HfZrSe2Te2 [Pm, monoclinic] by DFT (PBE) (remark: doubtful: the k-mesh, or the interpolation on it, may be too coarse) -> DOS within ~0.2 eV of E_F 0.220 states/eV per atom
β-MoB2(11-20) surface, thickness t = 4.5 Å by DFT (PBEsol) -> DOS within ~0.2 eV of E_F 0.348 states/eV per atom
CaSi, film, in (001) orientation,, thickness ≈ 10 Å, Sr substituted for the outermost Ca by DFT (PBEsol) (remark: doubtful) -> DOS within ~0.2 eV of E_F 0.252 states/eV per atom
MnRuP2 [Pmc21], (010) surface, 12.2 Å film by r²SCAN+rVV10 -> DOS within ~0.2 eV of E_F 0.571 states/eV per atom, electron spin polarization in an energy window around E_F -18.19 %, maximum local spin moment 2.348 μB
BaSn5(11-20) surface [P6/mmm, hexagonal], thickness t = 10.7 Å by DFT (PBEsol) (remark: doubtful) -> DOS within ~0.2 eV of E_F 0.426 states/eV per atom
YCBr [C2/m, monoclinic], free-standing 2D crystal, 1-layer slab by PBE+D3(BJ) -> DOS within ~0.2 eV of E_F 0.267 states/eV per atom
ordered Sn0.5Si0.5(100) surface [Pmma, orthorhombic], H-terminated 8.6 Å slab by DFT (PBE) -> DOS within ~0.2 eV of E_F 0.044 states/eV per atom, surface energy referenced to the bulk and molecular H2 0.206 J m-2
RuNi, film, in (110) orientation,, approximately 9 Å thick, {100} in cubic notation, with tungsten replacing the outermost ruthenium by DFT (PBE) -> DOS within ~0.2 eV of E_F 1.318 states/eV per atom
SnBi(100) surface [I-4m2, tetragonal], thickness t = 12.4 Å by r2SCAN meta-GGA -> DOS within ~0.2 eV of E_F 0.476 states/eV per atom
rock-salt NbC(001) surface [Fm-3m, cubic], thickness t = 11.2 Å by DFT (PBEsol) -> DOS within ~0.2 eV of E_F 0.369 states/eV per atom
hcp Pb(0001) surface, thickness t = 14.6 Å by DFT-LDA -> DOS within ~0.2 eV of E_F 0.632 states/eV per atom
ZrN(10-10) surface [P63/mmc, hexagonal], thickness t = 10.9 Å by LDA (VWN) -> DOS within ~0.2 eV of E_F 0.392 states/eV per atom
Ti2Ag(001) surface [I4/mmm, tetragonal], thickness t = 11.8 Å by DFT-LDA -> DOS within ~0.2 eV of E_F 1.595 states/eV per atom
CoP [Pnma] by MS2 -> DOS within ~0.2 eV of E_F 0.484 states/eV per atom
CoCuAl2 [P4/mmm], (110) surface, 4.0 Å film by r2SCAN meta-GGA -> DOS within ~0.2 eV of E_F 0.326 states/eV per atom, electron spin polarization in an energy window around E_F -7.15 %, maximum local spin moment 1.274 μB
RuMnO4(010) surface [Cmmm, orthorhombic], thickness t = 12.8 Å by DFT (PBE) (remark: doubtful: the run may have ended in a false, metastable or unconverged electronic or spin state) -> DOS within ~0.2 eV of E_F 0.567 states/eV per atom, electron spin polarization in an energy window around E_F 17.43 %
In6Al(001) surface [C2/m, monoclinic], thickness t = 9.4 Å by DFT (PBE) (remark: doubtful) -> DOS within ~0.2 eV of E_F 0.513 states/eV per atom
TiS2 [P-3m1, trigonal] by LDA (VWN) -> DOS within ~0.2 eV of E_F 0.207 states/eV per atom, Fermi velocity averaged over the Fermi surface 3.558 10⁵ m/s
MnP-type PtGe(100) surface [Pnma, orthorhombic], thickness t = 11.5 Å by DFT-LDA -> DOS within ~0.2 eV of E_F 0.346 states/eV per atom
AuIn2, film, in (110) orientation,, thickness ≈ 9 Å, Pt substituted for the outermost Au by DFT (PBE) -> DOS within ~0.2 eV of E_F 0.461 states/eV per atom
TiSSe [P3m1, trigonal], free-standing 2D crystal, 1-layer slab by DFT (PBEsol) -> DOS within ~0.2 eV of E_F 0.269 states/eV per atom
Mo3ReS8 [Pm, monoclinic], free-standing 2D crystal, 1-layer slab by DFT (PBE) -> DOS within ~0.2 eV of E_F 0.421 states/eV per atom
fcc Ti(110) surface, thickness t = 10.0 Å by WC -> DOS within ~0.2 eV of E_F 1.647 states/eV per atom
TiNiS2(010) surface [Imm2, orthorhombic], thickness t = 5.6 Å by DFT-LDA -> DOS within ~0.2 eV of E_F 1.099 states/eV per atom